First-principles data

| Crystal | System | Functional | Remark | Upper bound on log10(k∞/s⁻¹) at 200 °C | Upper bound on log10(k∞/s⁻¹) at 300 °C | Upper bound on log10(k∞/s⁻¹) at 400 °C |
|---|---|---|---|---|---|---|
| gas-phase reaction [Mg(SiMe3)2]2 → 2 Mg(SiMe3)2 | - | a collision-limit estimate on PBE0-D3(BJ) | not checked against measurements | 9.1 | 11.0 | 12.2 |
| gas-phase reaction AuMe(C2H4) → AuMe + C2H4 | - | a collision-limit estimate on r2SCAN-D4//PBE0-D3(BJ) | not checked against measurements | 3.5 | 5.8 | 7.4 |
| gas-phase reaction NbCl3 → NbCl2 + Cl | - | a collision-limit estimate on r2SCAN-D4//PBE0-D3(BJ) | not checked against measurements | -31.0 | -22.8 | -17.0 |
| the gas-phase reaction FeCpMe(CO)2 → FeMe(CO)2 + Cp | - | a collision-limit estimate on PBE0-D3(BJ) | not checked against measurements; a ground state's spin is unsure | -13.5 | -7.1 | -2.7 |
| the gas-phase reaction Mo(OMe)4 → Mo(OMe)3 + OMe | - | a collision-limit estimate on ωB97M(2)//PBE0-D3(BJ) | not checked against measurements; a ground state's spin is unsure | -16.6 | -10.2 | -5.8 |
| gas-phase reaction CHBr3 → CHBr2 + Br | - | a collision-limit estimate on ωB97M-V//PBE0-D3(BJ) | not checked against measurements | -9.3 | -4.6 | -1.3 |
| gas-phase reaction Rh(dmap)3 → Rh(dmap)2 + dmap | dmap: 1-dimethylamino-2-propoxo | a collision-limit estimate on PBE0-D3(BJ) | not checked against measurements | 4.2 | 7.5 | 9.7 |
| gas-phase reaction SnMe3(hfac) → SnMe3 + hfac | hfac: hexafluoroacetylacetonato | a collision-limit estimate on CCSD(T)//PBE0-D3(BJ) | not checked against measurements | -19.4 | -12.5 | -7.7 |
| gas-phase reaction [Ca(NH2)2]2 → 2 Ca(NH2)2 | - | a collision-limit estimate on CCSD(T)//PBE0-D3(BJ) | not checked against measurements | -14.5 | -8.5 | -4.3 |
| gas-phase reaction IrBr2 → IrBr + Br | - | a collision-limit estimate on PBE0-D3(BJ) | not checked against measurements; spin-orbit coupling is treated only roughly | -21.4 | -14.7 | -10.0 |
| gas-phase reaction GeCl3(dmae) → GeCl3 + dmae | dmae: 2-dimethylaminoethoxo | a collision-limit estimate on PBE0-D3(BJ) | not checked against measurements | -16.2 | -9.7 | -5.1 |
| gas-phase reaction NbF4(OiPr) → NbF4 + OiPr | - | a collision-limit estimate on CCSD(T)//PBE0-D3(BJ) | not checked against measurements | -25.5 | -17.7 | -12.2 |
| gas-phase reaction PH2(NEt2) → PH2 + NEt2 | - | a collision-limit estimate on ωB97M-V//PBE0-D3(BJ) | not checked against measurements | -11.3 | -6.1 | -2.4 |
| gas-phase reaction Ga(NHtBu)3 → Ga(NHtBu)2 + NHtBu | - | a collision-limit estimate on ωB97M-V//PBE0-D3(BJ) | not checked against measurements | -17.2 | -10.5 | -5.8 |
| the gas-phase reaction Sr(OH)2 → Sr(OH) + OH | - | a collision-limit estimate on ωB97M(2)//PBE0-D3(BJ) | not checked against measurements | -30.3 | -22.1 | -16.3 |
| the gas-phase reaction Si(nPr)Cl3 → SiCl3 + nPr | - | a collision-limit estimate on ωB97M-V//PBE0-D3(BJ) | not checked against measurements | -22.6 | -15.1 | -9.9 |
| the gas-phase reaction HfCp(OEt)3 → HfCp(OEt)2 + OEt | - | a collision-limit estimate on ωB97M(2)//PBE0-D3(BJ) | not checked against measurements | -31.7 | -22.6 | -16.2 |
| gas-phase reaction W(CO)5(py) → W(CO)4(py) + CO | py: pyridine | a collision-limit estimate on ωB97M-V//PBE0-D3(BJ) | not checked against measurements | 0.2 | 3.4 | 5.6 |
| gas-phase reaction Nb(tBu)F4 → NbF4 + tBu | - | a collision-limit estimate on r2SCAN-D4//PBE0-D3(BJ) | not checked against measurements | -1.7 | 1.9 | 4.5 |
| the gas-phase reaction HfCl2(NMe2)2 → HfCl2(NMe2) + NMe2 | - | a collision-limit estimate on PBE0-D3(BJ) | not checked against measurements | -22.8 | -15.5 | -10.4 |
| gas-phase reaction Pb(OtBu)2 → Pb(OtBu) + OtBu | - | a collision-limit estimate on ωB97M-V//PBE0-D3(BJ) | not checked against measurements | -10.4 | -5.1 | -1.3 |
| gas-phase reaction PCl → P + Cl | - | a collision-limit estimate on PBE0-D3(BJ) | not checked against measurements | -22.7 | -16.1 | -11.5 |
| gas-phase reaction RhCp(CO)(PEt3) → RhCp(PEt3) + CO | - | a collision-limit estimate on ωB97M-V//PBE0-D3(BJ) | not checked against measurements; a ground state's spin is unsure | -7.1 | -2.7 | 0.3 |
| gas-phase reaction HfCl4(SMe2) → HfCl4 + Me2S | - | a collision-limit estimate on r2SCAN-D4//PBE0-D3(BJ) | not checked against measurements | 9.9 | 11.3 | 12.2 |
| gas-phase reaction SbH3 → SbH2 + H | - | a collision-limit estimate on ωB97M-V//PBE0-D3(BJ) | not checked against measurements | -13.6 | -8.3 | -4.6 |
| gas-phase reaction InCl2(NiPr2) → InCl2 + NiPr2 | - | a collision-limit estimate on ωB97M(2)//PBE0-D3(BJ) | not checked against measurements | -7.3 | -2.6 | 0.8 |
| gas-phase reaction Ti(NMe2)3(OMe) → Ti(NMe2)2(OMe) + NMe2 | - | a collision-limit estimate on CCSD(T)//PBE0-D3(BJ) | not checked against measurements | -17.4 | -10.8 | -6.3 |
| gas-phase reaction SbH2(NiPr2) → SbH2 + NiPr2 | - | a collision-limit estimate on ωB97M-V//PBE0-D3(BJ) | not checked against measurements | -2.4 | 1.3 | 3.9 |
| gas-phase reaction CF → C + F | - | a collision-limit estimate on ωB97M(2)//PBE0-D3(BJ) | not checked against measurements | -44.6 | -34.0 | -26.7 |
| gas-phase reaction Fe(PF3)3 → Fe(PF3)2 + PF3 | - | a collision-limit estimate on r2SCAN-D4//PBE0-D3(BJ) | not checked against measurements | -0.1 | 3.4 | 5.8 |
| gas-phase reaction Rh(allyl)(C2H4)2 → Rh(allyl)(C2H4) + C2H4 | - | a collision-limit estimate on ωB97M-V//PBE0-D3(BJ) | not checked against measurements | 5.6 | 7.9 | 9.4 |
| gas-phase reaction WH5 → WH4 + H | - | a collision-limit estimate on CCSD(T)//PBE0-D3(BJ) | not checked against measurements | -10.2 | -5.7 | -2.5 |